an isolated pair of neutral Xe and Ta atoms (lowest electronic state found, relative to the separate atoms) was studied in scalar-relativistic MP2 (remark: not checked against measurements; lacks spin-orbit coupling, which matters here), where its interatomic potential at 2 Å equals 6.521 eV, its interatomic potential at 2.2 Å equals 2.929 eV, its interatomic potential at 2.4 Å equals 1.376 eV, its interatomic potential at 2.6 Å equals 0.662 eV, its interatomic potential at 2.8 Å equals 0.328 eV and its interatomic potential at 3 Å equals 0.160 eV.
a neutral Be atom interacting with a neutral P atom in vacuum (lowest electronic state found, relative to the separate atoms) was studied in scalar-relativistic r²SCAN (remark: not checked against measurements), where its interatomic potential at 0.3 Å equals 697.9 eV, its interatomic potential at 0.35 Å equals 497.6 eV, its interatomic potential at 0.4 Å equals 359.5 eV, its interatomic potential at 0.45 Å equals 263.4 eV, its interatomic potential at 0.5 Å equals 195.9 eV and its interatomic potential at 0.6 Å equals 113.9 eV.
Within scalar-relativistic MP2, an isolated pair of neutral F and Os atoms (lowest electronic state found, relative to the separate atoms) (remark: not checked against measurements) is found to have an interatomic potential at 0.25 Å of 6545.5 eV, an interatomic potential at 0.3 Å of 4216.0 eV, an interatomic potential at 0.6 Å of 537.9 eV and an interatomic potential at 0.7 Å of 295.8 eV.
a neutral Ar atom interacting with a neutral Au atom in vacuum (lowest electronic state found, relative to the separate atoms) was studied in scalar-relativistic CCSD(T) (remark: not checked against measurements), where its interatomic potential at 1 Å equals 151.7 eV, its interatomic potential at 1.1 Å equals 97.95 eV, its interatomic potential at 1.2 Å equals 64.29 eV, its interatomic potential at 1.3 Å equals 42.47 eV, its interatomic potential at 1.4 Å equals 28.07 eV and its interatomic potential at 1.5 Å equals 18.51 eV.
Within scalar-relativistic PBE0, an isolated pair of neutral B and Ir atoms (lowest electronic state found, relative to the separate atoms) (remark: not checked against measurements) is found to have an interatomic potential at 0.2 Å of 6118.8 eV, an interatomic potential at 0.25 Å of 3743.6 eV, an interatomic potential at 0.3 Å of 2451.1 eV, an interatomic potential at 0.35 Å of 1661.6 eV, an interatomic potential at 0.4 Å of 1153.8 eV and an interatomic potential at 0.45 Å of 821.2 eV.
an isolated pair of neutral F and Ge atoms (lowest electronic state found, relative to the separate atoms) was studied in scalar-relativistic PBE0 (remark: not checked against measurements), where its interatomic potential at 0.45 Å equals 783.3 eV, its interatomic potential at 0.5 Å equals 572.1 eV, its interatomic potential at 0.6 Å equals 324.6 eV, its interatomic potential at 0.7 Å equals 195.2 eV, its interatomic potential at 0.8 Å equals 117.4 eV and its interatomic potential at 0.9 Å equals 67.09 eV.
Within scalar-relativistic r²SCAN, a neutral Ag atom interacting with a neutral Te atom in vacuum (lowest electronic state found, relative to the separate atoms) (remark: not checked against measurements) is found to have an interatomic potential at 2.4 Å of -2.019 eV.
a neutral Sc atom interacting with a neutral Se atom in vacuum (lowest electronic state found, relative to the separate atoms) was studied in scalar-relativistic CCSD(T) (remark: not checked against measurements), where its interatomic potential at 1.3 Å equals 33.06 eV, its interatomic potential at 1.4 Å equals 21.39 eV, its interatomic potential at 1.5 Å equals 13.05 eV, its interatomic potential at 1.6 Å equals 7.066 eV, its interatomic potential at 1.8 Å equals 0.091 eV and its interatomic potential at 2 Å equals -2.936 eV.
Within scalar-relativistic Hartree-Fock, an isolated pair of neutral K and Mn atoms (lowest electronic state found, relative to the separate atoms) (remark: not checked against measurements) is found to have an interatomic potential at 0.2 Å of 9073.4 eV, an interatomic potential at 0.25 Å of 5678.7 eV, an interatomic potential at 0.3 Å of 3715.6 eV, an interatomic potential at 0.35 Å of 2500.6 eV, an interatomic potential at 0.4 Å of 1738.7 eV and an interatomic potential at 0.45 Å of 1253.6 eV.
a neutral Nb atom interacting with a neutral Cs atom in vacuum (lowest electronic state found, relative to the separate atoms) was studied in scalar-relativistic Hartree-Fock (remark: not checked against measurements), where its interatomic potential at 2.4 Å equals 2.118 eV, its interatomic potential at 2.6 Å equals 1.252 eV and its interatomic potential at 2.8 Å equals 0.818 eV.
an isolated pair of neutral As and W atoms (lowest electronic state found, relative to the separate atoms) was studied in scalar-relativistic r²SCAN (remark: not checked against measurements), where its interatomic potential at 0.35 Å equals 8407.4 eV, its interatomic potential at 0.4 Å equals 5710.8 eV, its interatomic potential at 0.45 Å equals 4016.2 eV, its interatomic potential at 0.5 Å equals 2887.6 eV, its interatomic potential at 0.6 Å equals 1516.5 eV and its interatomic potential at 0.7 Å equals 833.5 eV.
a neutral Cl atom interacting with a neutral Pb atom in vacuum (lowest electronic state found, relative to the separate atoms) was studied in scalar-relativistic LDA (remark: not checked against measurements), where its interatomic potential at 0.3 Å equals 8116.2 eV, its interatomic potential at 0.35 Å equals 5479.6 eV, its interatomic potential at 0.4 Å equals 3811.4 eV, its interatomic potential at 0.45 Å equals 2713.2 eV, its interatomic potential at 0.5 Å equals 1980.4 eV and its interatomic potential at 0.6 Å equals 1129.1 eV.
Within scalar-relativistic MP2, a neutral Zn atom interacting with a neutral Ba atom in vacuum (lowest electronic state found, relative to the separate atoms) (remark: not checked against measurements) is found to have an interatomic potential at 0.45 Å of 3288.1 eV, an interatomic potential at 0.5 Å of 2363.2 eV, an interatomic potential at 0.6 Å of 1319.3 eV, an interatomic potential at 0.7 Å of 780.5 eV, an interatomic potential at 0.8 Å of 468.8 eV and an interatomic potential at 0.9 Å of 284.0 eV.
an isolated pair of neutral Ti and Xe atoms (lowest electronic state found, relative to the separate atoms) was studied in scalar-relativistic Hartree-Fock (remark: not checked against measurements), where its interatomic potential at 0.6 Å equals 1097.1 eV, its interatomic potential at 0.7 Å equals 656.0 eV, its interatomic potential at 0.8 Å equals 422.7 eV, its interatomic potential at 0.9 Å equals 285.6 eV, its interatomic potential at 1 Å equals 195.5 eV and its interatomic potential at 1.1 Å equals 133.4 eV.
an isolated pair of neutral Al and Se atoms (lowest electronic state found, relative to the separate atoms) was studied in scalar-relativistic CCSD(T) (remark: not checked against measurements; the basis may hold a barely bound electron too tightly), where its interatomic potential at 0.6 Å equals 521.1 eV.
a neutral Ne atom interacting with a neutral In atom in vacuum (lowest electronic state found, relative to the separate atoms) was studied in scalar-relativistic CCSD(T) (remark: not checked against measurements), where its interatomic potential at 3 Å equals 0.037 eV.